Calculated properties

| crystal | system | theory | remark | result |
|---|---|---|---|---|
| reaction iPr-amd* → CH3CH(CH2)NC(CH3)NCH(CH3)CH3* + H* on Al-terminated θ-CuAl2(001) | iPr-amd: N,N'-diisopropylacetamidinate | rev-vdW-DF2 | this method missed its lab check | activation barrier from the adsorbed reactant 1.39 eV |
| F loss from adsorbed MoNF4 to give MoNF3* and F* on β-Mo2N(001) with Mo/N termination | - | optB88-vdW//rev-vdW-DF2 | the same calculation in rev-vdW-DF2 missed its lab check; the barrier may be too low, as DFT didn't follow the whole path | activation barrier from the adsorbed reactant 0.27 eV |
| reaction Ru(EtCp)(dmpd)* → Ru(CH3C(CH)CHC(CH2)CH3)(EtCp)* + H* on Ru(0001) precovered with 5.0 H per nm² | 1.59 nm² cell, dmpd: 2,4-dimethylpentadienyl | r2SCAN+rVV10//rev-vdW-DF2 | the same calculation in rev-vdW-DF2 missed its lab check on clean surfaces' barriers; the search may have missed a lower arrangement of the layer | activation barrier from the adsorbed reactant 0.35 eV; energy of the transition state less that on the clean surface, both relative to the gas 0.14 eV |
| the reaction CHC* → CH* + C* on Si-terminated Mo3Si(110) | - | rev-vdW-DF2 | this method missed its lab check | activation barrier from the adsorbed reactant 1.59 eV |
| HfHNCl(ads) → HfHN(ads) + Cl(ads) on HfN(100) with mixed Hf/N termination | - | RPBE//rev-vdW-DF2 | the program warned about an electronic state | activation barrier from the adsorbed reactant 0.81 eV |
| Ti(NH2)Cl4(ads) → Ti(NH2)Cl3(ads) + Cl(ads) on TiN(100) with mixed N/Ti termination | - | RPBE//rev-vdW-DF2 | - | activation barrier from the adsorbed reactant 0.69 eV |
| reaction Ir(EtCp)(CO)* → Ir(CO)* + (EtCp)* on Ir(111) | - | r2SCAN+rVV10//rev-vdW-DF2 | the same calculation in rev-vdW-DF2 missed its lab check | activation barrier from the adsorbed reactant 0.67 eV |
| Al(C2H5)* → Al* + C2H5* on the Al/Sc-terminated Al3Sc(111) surface | - | r2SCAN+rVV10//rev-vdW-DF2 | the same calculation in rev-vdW-DF2 missed its lab check | activation barrier from the adsorbed reactant 1.31 eV |
| reaction Rh(EtCp)* → Rh* + (EtCp)* on Rh(111) | - | RPBE//rev-vdW-DF2 | DFT didn't follow the whole path | activation barrier from the adsorbed reactant 1.59 eV |
| the reaction AlH(CH3)2Cl* → AlH(CH3)2* + Cl* on Al/Ni-terminated NiAl(110) | - | r2SCAN+rVV10//rev-vdW-DF2 | the same calculation in rev-vdW-DF2 missed its lab check | activation barrier from the adsorbed reactant 0.32 eV |
| decomposition CH3N* → CH2N* + H* over Ni-terminated δ-Ni2Si(100), indexed with b < a < c | - | r2SCAN+rVV10//rev-vdW-DF2 | the same calculation in rev-vdW-DF2 missed its lab check | activation barrier from the adsorbed reactant 0.67 eV |
| reaction Ta((CH3)3CN)(N(CH3)2)(NH3)* → Ta((CH3)3CN)(N(CH3)2)* + NH3* on N-terminated ε-TaN(10-11) | - | rev-vdW-DF2 | this method missed its lab check | activation barrier from the adsorbed reactant 0.80 eV |
| the reaction Si2H6* → SiH3SiH2* + H* on Si/Ti-terminated C54-TiSi2(131) (axes a < b < c) | - | RPBE//rev-vdW-DF2 | - | activation barrier from the adsorbed reactant 0.00 eV; energy of the transition state relative to the gas-phase reactant -0.67 eV |
| the reaction SiIOH* → SiOH* + I* on Si-terminated tetragonal MoSi2(112) | - | optB88-vdW//rev-vdW-DF2 | the same calculation in rev-vdW-DF2 missed its lab check | activation barrier from the adsorbed reactant 0.11 eV |
| Si3H8* dissociation to SiH3SiH2* + SiH3* on NiSi2(111)-Si | - | RPBE//rev-vdW-DF2 | the reactant is unbound in this method, so this means little | activation barrier from the adsorbed reactant 1.05 eV |
| CH2CCHC(ads) → CH2CCC(ads) + H(ads) on NiSi(111) with mixed Ni/Si termination | - | optB88-vdW//rev-vdW-DF2 | the same calculation in rev-vdW-DF2 missed its lab check | activation barrier from the adsorbed reactant 1.57 eV |
| reaction SiHI2* → SiHI* + I* on Ru/Si-terminated CsCl-type RuSi(110) | - | rev-vdW-DF2 | this method missed its lab check | activation barrier from the adsorbed reactant 0.35 eV |
| CHCHCHCHCCH* dissociation to CHCCHCHCCH* + H* at the (111) surface of molybdenum | - | r2SCAN+rVV10//rev-vdW-DF2 | the same calculation in rev-vdW-DF2 missed its lab check | activation barrier from the adsorbed reactant 0.17 eV |
| CO2(ads) → CO(ads) + O(ads) on CoSi2(110) with mixed Co/Si termination | - | rev-vdW-DF2 | this method missed its lab check | activation barrier from the adsorbed reactant 0.39 eV; energy of the transition state relative to the gas-phase reactant -0.29 eV |
| HCO(a) → CO(a) + H(a) on the Si-terminated (10-12) face of NbSi2 | - | r2SCAN+rVV10//rev-vdW-DF2 | the same calculation in rev-vdW-DF2 missed its lab check; the surface itself rearranges | activation barrier from the adsorbed reactant 1.22 eV |
| the reaction CH3CH(CH3)OH* → CH3C(CH3)OH* + H* on W(110) | - | rev-vdW-DF2 | this method missed its lab check | activation barrier from the adsorbed reactant 0.85 eV; energy of the transition state relative to the gas-phase reactant -0.19 eV |
| COH* → OH* + C* on Al/Ir-terminated IrAl(110) | - | optB88-vdW//rev-vdW-DF2 | the same calculation in rev-vdW-DF2 missed its lab check | activation barrier from the adsorbed reactant 0.87 eV |
| CHCHCHCCHO* dissociation to CHCHCHCCO* + H* at the (111) surface of copper | - | RPBE//rev-vdW-DF2 | - | activation barrier from the adsorbed reactant 0.89 eV |
| reaction Al(CH2CHCH2)(N(CH3)2)* → Al(N(CH3)2)* + CH2CHCH2* on Al/Co-terminated CoAl(110) | - | r2SCAN+rVV10//rev-vdW-DF2 | the same calculation in rev-vdW-DF2 missed its lab check; the slab's lower magnetic state isn't used | activation barrier from the adsorbed reactant 0.14 eV |